| Formula | Space group | System | Functional | Remark | Result |
|---|---|---|---|---|---|
| Nb4N5 | I4/m, no. 87 | C_N center (5-fold site), 1 in 20 | WC | doubtful: it includes the strain energy of another functional's geometry | substitution energy E_sub 2.27 eV |
| Ti2Ni3Si4 | P-3m1 | (11-20) surface, 7.6 Å film | PBEsol | - | density of states N(E) averaged over approximately EF ± 0.2 eV 0.702 states/eV per atom |
| Mo12IrNiAl2 | Pmm2, no. 25 | N_i^{0} center, 32-atom cell, from the pure elements | r2SCAN | - | defect formation energy 0.70 eV |
| Pt3Sn(10-10) surface | P63/mmc, no. 194 | 9.8 Å film | r2SCAN | - | surface energy γ 1.20 J m-2 |
| Pt2PdAl | P4/mbm, no. 127 | V_Pd^{0} center, 32-atom cell | HSE03 | - | density of states N(E) averaged over approximately EF ± 0.4 eV 0.451 states/eV per atom |
| FePd6In | P4/mmm, no. 123 | Zn_In center, 1 in 4 | MACE-MPA-0 (machine-learned potential) | - | substitution energy E_sub 0.50 eV |
| Nb4Pd3PtGe4 | Pm, no. 6 | - | PBEsol | - | mean atomic volume 15.6 Å³/atom |
| CuAgSn8 | C222, no. 21 | - | r2SCAN | - | mean separation ⟨d⟩ between copper and its 8 closest neighbors 2.782 Å |
| SrScCuTe3 | P21/m, no. 11 | - | PBEsol | - | mean atomic volume 27.7 Å³/atom |
| TaTe3 | P21/m | neutral Ta vacancy (site 1 of 2), 32-atom cell | r2SCAN+D3(BJ) | - | mean radial displacement of the defect's first coordination shell (positive outward) 0.060 Å; maximum host-atom displacement 0.273 Å |
| ordered Sn0.5Ge0.5Se2 | P21/m, no. 11 | - | r2SCAN+D3(BJ) | - | mean atomic volume 24.5 Å³/atom |
| ordered Ba0.5Sr0.5ZrO3 | Imm2, no. 44 | - | PBEsol | - | CBM effective mass 0.65 m₀ |